Simulation summary

crystal & symmetry & case & theory & remark & ¹⁷O hyperfine coupling (Axx + Ayy + Azz)/3 [MHz] & ¹⁷O anisotropic hfi parameter (A∥ − a)/2 [MHz] & nuclear quadrupole coupling constant of ¹⁷O [MHz] & local spin population from Voronoi analysis [electrons] \\
\hline
alpha-Al2O3 & - & hafnium-on-aluminum substitution complexed with a chlorine-on-oxygen substitution (Hf_Al–Cl_O), charge +1, spin 1/2, about C1 symmetry, nucleus: O with 3 Al at 1.85 to 2.05 Å and 1 Hf at 2.18 Å, 2.18 Å from the atom with the most spin & PBEsol on HSE06 geometries & - & -4.55 & -3.80 & 2.12 & 0.045 \\
monoclinic HfO2 & P21/c & Zr on Hf's site next to interstitial N, charge 0, spin 1/2, about C1 symmetry, nucleus: O with 3 Hf at 2.04 to 2.15 Å, 2.51 Å from the atom with the most spin & DD-PBE0 on HSE06 geometries & this charge is never the stable one & -14.3 & -8.85 & 0.86 & 0.050 \\